DFT results

We ran optB88-vdW//PBE0-D3(BJ) on the gas-phase reaction SiCl3N(C(CH3)(NCH(CH3)2))(CH(CH3)2) → CH3CH(CH3)NC(CH3)NC(CH3)CH3 + SiHCl3 (remark: the same calculation in ωB97M-V missed its lab check on main-group barriers) and found that its transition-state enthalpy relative to reactants at 298 K, one step is 184.9 kJ/mol.

We ran ωB97M-V//ωB97X-D3(BJ) on MoF6 + H2O2 → Mo(OOH)F5 + HF (gas-phase protonolysis) (remark: this method missed its lab check on activation energies) and found that its 298 K activation enthalpy for the singlet channel measured from the separated-reactant asymptote is 52.5 kJ/mol.

When the gas-phase reaction HCl + cyclo[NHSiH2NHSiH2] → NH2SiH2NHSiH2Cl (second reactant: a molecular model of a silazane ring of two Si; surface modeled: silicon nitride) is calculated with r2SCAN-D4//ωB97X-D3(BJ) (remark: not checked against measurements; a structure keeps a stray imaginary mode), the 298 K activation enthalpy for the singlet channel measured from the separated-reactant asymptote is 14.3 kJ/mol.

We ran r2SCAN-D4//PBE0-D3(BJ) on the gas-phase reaction SbMe3 + NH3 → SbMe2(NH2) + CH4 (remark: not checked against measurements; the barrier from the reactants' complex may be much higher) and found that its enthalpy of activation at 298 K (one step, relative to separated reactants) is 175.4 kJ/mol.

When the gas-phase reaction Se(OEt)2 + NH3 → Se(NH2)(OEt) + EtOH is calculated with r2SCAN-D4//PBE0-D3(BJ) (remark: not checked against measurements; the barrier from the reactants' complex may be much higher), the enthalpy of activation at 298 K (one step, relative to separated reactants) is 113.7 kJ/mol.

We ran ωB97M(2)//PBE0-D3(BJ) on the gas-phase reaction SiH3(NEtMe) → SiH2 + HNEtMe (remark: not checked against measurements) and found that its HTS − H_reactants at 298 K, single step is 276.9 kJ/mol.

We ran ωB97M-V//PBE0-D3(BJ) on the gas-phase reaction SiMe2(NMe2)2 + HF → SiMe2F(NMe2) + HNMe2 (remark: not checked against measurements; the barrier from the reactants' complex may be much higher) and found that its enthalpy of activation at 298 K (one step, relative to separated reactants) is 7.6 kJ/mol, its GTS − ΣG(separated reactants) at 298 K and 1 bar, one step is 54 kJ/mol, its GTS − ΣG(separated reactants) at 500 K and 1 bar, one step is 86 kJ/mol and its GTS − ΣG(separated reactants) at 700 K and 1 bar, one step is 118 kJ/mol.

When the gas-phase reaction Se(NEt2)2 → Se(NHEt)(NEt2) + C2H4 is calculated with PBE0-D3(BJ) (remark: not checked against measurements), the HTS − H_reactants at 298 K, single step is 255.0 kJ/mol and the molar entropy of activation for one step at 298 K and 1 bar is 0 J/(mol K).

We ran ωB97M-V//PBE0-D3(BJ) on the gas-phase reaction B(iPr)3 → BH(iPr)2 + propene (remark: this method missed its lab check) and found that its HTS − H_reactants at 298 K, single step is 129.5 kJ/mol, its Gibbs free energy of activation at 298 K and 1 bar (one step) is 135 kJ/mol, its Gibbs free energy of activation at 500 K and 1 bar (one step) is 136 kJ/mol and its Gibbs free energy of activation at 700 K and 1 bar (one step) is 138 kJ/mol.

We ran ωB97M-V//ωB97X-D3(BJ) on the gas-phase reaction of RhCl(CO) with SiH2Cl2 giving the oxidative-addition product Rh(SiH2Cl)Cl2(CO) (remark: this method missed its lab check on activation energies) and found that its enthalpic barrier at 298 K from infinitely separated reactants along the triplet reaction path is 49.3 kJ/mol.

We ran r2SCAN-D4//ωB97X-D3(BJ) on the gas-phase reaction of Pt(CH2CHCH2)2 with NH3 giving the oxidative-addition product PtH(CH2CHCH2)2(NH2) (remark: the same calculation in ωB97M-V missed its lab check on activation energies) and found that its 298 K activation enthalpy for the singlet channel measured from the separated-reactant asymptote is 153.6 kJ/mol.

We ran PBE0-D3(BJ) on the gas-phase reaction Y(Me-amd)3 + H2O → Y(OH)(Me-amd)2 + HMe-amd (Me-amd: N,N'-dimethylacetamidinato) (remark: not checked against measurements; the saddle lies below the separated products; the reactants first form a complex; the barrier from the reactants' complex may be much higher) and found that its enthalpy of activation at 298 K (one step, relative to separated reactants) is -60.9 kJ/mol and its activation entropy at 298 K and 1 bar for a single step, relative to separated reactants is -168 J/(mol K).

When the gas-phase reaction Al(CH2CHCH2)(CH3)2 → Al(CH3) + CH3CH2CHCH2 is calculated with ωB97M(2)//PBE0-D3(BJ) (remark: the same calculation in ωB97M-V missed its lab check on main-group barriers), the transition-state enthalpy relative to reactants at 298 K, one step is 249.6 kJ/mol.

We ran ωB97M(2)//PBE0-D3(BJ) on the gas-phase reaction SiF2I2 → SiF2 + I2 (remark: the same calculation in ωB97M-V missed its lab check on main-group barriers) and found that its transition-state enthalpy relative to reactants at 298 K, one step is 349.2 kJ/mol.

When TaF5 + (CH3)3CNH2 → Ta((CH3)3CNH)F4 + HF (protonolysis, gas phase) is calculated with r2SCAN-D4//ωB97X-D3(BJ) (remark: the same calculation in ωB97M-V missed its lab check on activation energies; the saddle lies below the separated products), the 298 K activation enthalpy for the singlet channel measured from the separated-reactant asymptote is 42.1 kJ/mol.

When the gas-phase reaction WF6 + Si(OSiH3)3 → WF5 + SiF(OSiH3)3 (second reactant: a molecular model of an E′ centre, which is a threefold Si with an unpaired electron; surface modeled: silica) is calculated with r2SCAN-D4//ωB97X-D3(BJ) (remark: not checked against measurements; strong spin-orbit coupling is left out), the enthalpy of activation at 298 K (doublet pathway, from separated reactants) is -20.1 kJ/mol.

When the gas-phase reaction CrCp2 + H2O → CrCp(OH) + CpH is calculated with ωB97M(2)//PBE0-D3(BJ) (remark: not checked against measurements; a ground state's spin is unsure; the products need a change of spin; the barrier from the reactants' complex may be much higher), the enthalpy of activation at 298 K (one step, relative to separated reactants) is 152.3 kJ/mol.

We ran CCSD(T)//ωB97X-D3(BJ) on the insertion channel of the gas-phase SiH2 + VOCl3 reaction leading to VO(SiH2Cl)Cl2 (remark: the same calculation in ωB97M-V missed its lab check on activation energies; its basis overbinds saddles with such heavy atoms, so the barrier is probably too low) and found that its 298 K activation enthalpy for the singlet channel measured from the separated-reactant asymptote is -20.5 kJ/mol.

We ran PBE0-D3(BJ)//ωB97X-D3(BJ) on the gas-phase abstraction Zn(C2H5)2 + CH3 → Zn(CH3CH)(C2H5) + CH4 (remark: the same calculation in ωB97M-V missed its lab check on activation energies) and found that its enthalpy of activation at 298 K (doublet pathway, from separated reactants) is 25.9 kJ/mol.

When the gas-phase reaction SiMe3(NC4H8) + NH3 → SiMe2(NH2)(NC4H8) + CH4 (NC4H8: pyrrolidino) is calculated with ωB97M(2)//PBE0-D3(BJ) (remark: not checked against measurements; the barrier from the reactants' complex may be much higher), the enthalpy of activation at 298 K (one step, relative to separated reactants) is 211.4 kJ/mol.

We ran r2SCAN+rVV10//ωB97M-V on the gas-phase reaction CH3NC(CH3)NCO → CH3NCCH2 + NHCO (remark: the same calculation in ωB97M-V missed its lab check on main-group barriers) and found that its transition-state enthalpy relative to reactants at 298 K, one step is 169.8 kJ/mol.

When the gas-phase reaction NiF2 + SiH4 → NiHF + SiH3F is calculated with ωB97M(2)//PBE0-D3(BJ) (remark: not checked against measurements; oxidative addition wasn't searched), the enthalpy of activation at 298 K (one step, relative to separated reactants) is 6.2 kJ/mol.

When the homogeneous gas reaction InCl3 + H → InCl2 + HCl (abstraction by H) is calculated with PW6B95-D3(BJ)//ωB97X-D3(BJ) (remark: the same calculation in ωB97M-V missed its lab check on activation energies), the enthalpy of activation at 298 K (doublet pathway, from separated reactants) is -6.4 kJ/mol.

We ran PW6B95-D3(BJ)//ωB97X-D3(BJ) on the gas-phase reaction WCl5 + cyclo[OSiH2OSiH2] → W(OSiH2OSiH2Cl)Cl4 (second reactant: a molecular model of a siloxane ring of two Si; surface modeled: silica) (remark: not checked against measurements; strong spin-orbit coupling is left out) and found that its enthalpy of activation at 298 K (doublet pathway, from separated reactants) is -57.2 kJ/mol.

We ran ωB97M(2)//PBE0-D3(BJ) on the gas-phase reaction PF3 + NH3 → PF2(NH2) + HF (remark: not checked against measurements; the barrier from the reactants' complex may be much higher) and found that its enthalpy of activation at 298 K (one step, relative to separated reactants) is 113.7 kJ/mol.

We ran r2SCAN-D4//ωB97X-D3(BJ) on the gas-phase protolysis Si(CH3)3(N(CH3)2) + N2H4 → Si(CH3)3(NHNH2) + HN(CH3)2 (remark: the same calculation in ωB97M-V missed its lab check on activation energies) and found that its 298 K activation enthalpy for the singlet channel measured from the separated-reactant asymptote is 111.0 kJ/mol.

When the gas-phase reaction GaCl2(OtBu) → GaCl2(OH) + Me2C=CH2 is calculated with CCSD(T)//PBE0-D3(BJ) (remark: not checked against measurements), the HTS − H_reactants at 298 K, single step is 232.9 kJ/mol.

We ran ωB97M(2)//PBE0-D3(BJ) on the gas-phase reaction Al(tBu)3 + NH3 → Al(tBu)2(NH2) + isobutane (remark: not checked against measurements; the barrier from the reactants' complex may be much higher) and found that its enthalpy of activation at 298 K (one step, relative to separated reactants) is 11.0 kJ/mol.

We ran r2SCAN-D4//PBE0-D3(BJ) on the gas-phase reaction TaO(NMe2)3 → Ta(O)H(NMe2)2 + MeN=CH2 (remark: not checked against measurements; the saddle lies below the separated products) and found that its HTS − H_reactants at 298 K, single step is 190.7 kJ/mol.

When the gas-phase reaction As(NHtBu)3 → As(NH2)(NHtBu)2 + Me2C=CH2 is calculated with r2SCAN-D4//PBE0-D3(BJ) (remark: not checked against measurements), the HTS − H_reactants at 298 K, single step is 267.4 kJ/mol.

When the gas-phase reaction HfCp2Cl2 + B(OH)(OSiH3)2 → Hf(OB(OSiH3)2)Cp2Cl + HCl (second reactant: a molecular model of boron's hydroxyl; surface modeled: silica) is calculated with r2SCAN-D4//ωB97X-D3(BJ) (remark: not checked against measurements; the saddle lies below the separated products), the 298 K activation enthalpy for the singlet channel measured from the separated-reactant asymptote is 16.9 kJ/mol.

When the gas-phase reaction Al(acac)Cl2 → Al(CH3)Cl2 + CH3C(O)CHCO (acac: acetylacetonate) is calculated with optB88-vdW//PBE0-D3(BJ) (remark: the same calculation in ωB97M-V missed its lab check on main-group barriers; the saddle lies below the separated products; a bond opens before this saddle, over an unknown barrier), the transition-state enthalpy relative to reactants at 298 K, one step is 258.5 kJ/mol.